First-principles data

Q: What does r2SCAN ΔSCF give for an O atom (neighbours Zn at 1.98 Å (which has 4 O), Zn at 1.99 Å (4 O), In at 2.08 Å (5 O), In at 2.38 Å (4 O); 3.69 Å from the defect) at an O vacancy holding one H (charge -1; as H on metal; the missing O was bonded to 3 In and 1 Zn; nearest metals In at 1.7 Å, Zn at 2.0 Å, In at 2.5 Å, In at 2.7 Å and In at 2.8 Å) in underdense amorphous InGaZnO4 of density 5.53 g/cm³ (remark: not checked against measurements; a learned potential made the glass; it may ionize in a larger cell; metals trap two of the electrons, and in HSE06 such forms are almost never as stable as charge +1; without the cell's charged background, about 0.2 eV higher per unit of positive charge)?
A: The O 1s chemical shift in binding energy, referenced to the average of all O sites in the defect-free film is -0.59 eV.